DFT results

When the (100) surface of MnZn2N3 in Cmc21 (9.4 Å film) is calculated with PBEsol+DMFT (remark: not the ground state), the largest persistent d-electron local moment in the paramagnet is 1.773 Bohr magnetons and the largest instantaneous d-shell moment m$_{inst}$ is 2.363 Bohr magnetons.
When He$_\text{i}^{0}$ in Cu$_2$InO$_4$ in I4$_1$/a (28-atom host supercell) is calculated with PBEsol+DMFT, the largest persistent d-electron local moment in the paramagnet is 0.667 Bohr magnetons and the largest instantaneous d-shell moment m$_{inst}$ is 0.907 Bohr magnetons.
When Al$_2$Ni$_3$Pd$_6$Pt$_5$ in C2 is calculated with PBEsol+DMFT, the largest persistent d-electron local moment in the paramagnet is 0.484 Bohr magnetons, the largest instantaneous d-shell moment m$_{inst}$ is 1.042 Bohr magnetons and the quasiparticle mass renormalization is 1.607.
We ran PBEsol+DMFT on Co$_3$Si in Fm$\bar{3}$m and found that its largest persistent d-electron local moment in the paramagnet is 1.594 Bohr magnetons and its largest instantaneous d-shell moment m$_{inst}$ is 1.842 Bohr magnetons.
When B20 CoSi in P2$_1$3 is calculated with PBEsol+DMFT, the largest persistent d-electron local moment in the paramagnet is 0.048 Bohr magnetons, the largest instantaneous d-shell moment m$_{inst}$ is 1.314 Bohr magnetons and the quasiparticle mass renormalization is 1.276.
We ran PBEsol+DMFT on V$_\text{Cr}^{0}$ in CrNi$_7$ in Fm$\bar{3}$m (32-atom host supercell) and found that its largest persistent d-electron local moment in the paramagnet is 2.342 Bohr magnetons and its largest instantaneous d-shell moment m$_{inst}$ is 2.987 Bohr magnetons.
When As$_\text{O}$ (2-fold site) in CuO$_3$Si in Pmma (substitution level 1/24) is calculated with PBEsol+DMFT (remark: not the ground state), the largest persistent d-electron local moment in the paramagnet is 0.869 Bohr magnetons and the largest instantaneous d-shell moment m$_{inst}$ is 0.968 Bohr magnetons.
When a (11$\bar{2}$0) thin film of BaGa$_2$LaPd$_2$ (≈9 Å thick, Ga → Al substitution at the outermost Ga sites) is calculated with PBEsol+DMFT, the largest persistent d-electron local moment in the paramagnet is 0.021 Bohr magnetons and the largest instantaneous d-shell moment m$_{inst}$ is 0.706 Bohr magnetons.
We ran PBEsol+DMFT on the ThCr2Si2-type Co$_2$RbSe$_2$ (100) surface (film thickness 7.6 Å) and found that its largest persistent d-electron local moment in the paramagnet is 1.747 Bohr magnetons and its largest instantaneous d-shell moment m$_{inst}$ is 1.956 Bohr magnetons.
When Mn$_2$S$_6$Sn in C2/m is calculated with PBEsol+DMFT, the largest persistent d-electron local moment in the paramagnet is 3.221 Bohr magnetons and the largest instantaneous d-shell moment m$_{inst}$ is 3.447 Bohr magnetons.
When CoGaNiSc in F$\bar{4}$3m is calculated with PBEsol+DMFT, the largest persistent d-electron local moment in the paramagnet is 0.494 Bohr magnetons and the largest instantaneous d-shell moment m$_{inst}$ is 1.465 Bohr magnetons.
When V$_\text{Fe}^{0}$ in Al$_2$CoFe in P4/mmm (biaxially strained by +2.25% in the (001) plane, cell of 32 atoms) is calculated with PBEsol+DMFT, the largest persistent d-electron local moment in the paramagnet is 1.343 Bohr magnetons and the largest instantaneous d-shell moment m$_{inst}$ is 1.972 Bohr magnetons.